First-principles data

## V_O near the interfaces of SiO2 on the two polar faces of 4H-SiC, 3.5 Å into the amorphous SiO2 from interface 1, the Si face, (0001), of 4H-SiC against SiO2, total charge 0, reaction: Si-Si + a free H atom → Si• + H-Si, or a bridge of H
LC-ωPBE results
remark: one path at one site in one model; the start is hardly a minimum; the reactants have a lower arrangement; not checked against measurements
forward barrier height: 0.01 eV

## SiO2 on (001) silicon (model 3), Si dangling bond (backed by three Si, a model of the Pb1 centre) near the interface, 1.0 Å into the Si from interface 1, total charge 0, reaction: Si-H → H in one of that atom's back bonds
HISS results
remark: one path at one site in one model; the same calculation in HSE06 missed its lab check
forward barrier height: 2.10 eV
energy of the transition state relative to the final state: 0.10 eV
reaction energy, ΔE: 2.00 eV